## MgPdF₆ (magnesium palladium fluoride) (P312, No. 149), gap: own, wavelength: 250, period: 100, width: 30, height: 150
Meep, on r2SCAN with the gap of VASP's r2SCAN results
wire-grid extinction ratio at 250 nm: 16.5 dB
wire-grid transmittance at 250 nm: 56 %